potassium peroxide (Cmce, No. 64), uniaxial [100] strain of -0.75% by DFT-LDA -> calculated VBM–CBM gap 2.6 eV
La₃AuGa₅ (P-62m, No. 189) by PET-OMat-S (machine-learned potential) -> bulk modulus B_0 60 GPa
sulfur (P2₁/c, No. 14), -3.6% axial strain along [001] at fixed cross-section by rev-vdW-DF2 -> calculated VBM–CBM gap 1.9 eV; vs experimental value: unstrained S (native sulfur, Fddd): band gap 2.6 eV (approximate)
NiCo₃Ge₃Si (R3, No. 146), (10-10)-plane biaxial strain: -1.6% by DFT (PBEsol) -> mean density of states in a window of roughly ±0.2 eV centred on E_F 0.419 states/eV per atom, energy relative to the unstrained structure 6.528 meV per atom, average in-plane normal stress (+ tensile, − compressive) -5.743 GPa
TaW₂ (Fd-3m, No. 227) by DFT (PBEsol) -> average volume per atom 17 A^3/atom
Sr₆AsP₂At₃ (C2/c, No. 15) by optPBE-vdW (remark: doubtful: it includes the strain energy of another functional's geometry) -> ΔH_f -1.5 eV per atom
Cd₃Be₂Se₅ (Imm2, No. 44) by SevenNet-0+D3(BJ) (machine-learned potential) -> ΔH_f -0.6 eV per atom
ZnRhTe (F-43m, No. 216) by PBEsol+SOC -> mean density of states in a window of roughly ±0.2 eV centred on E_F 0.461 states/eV per atom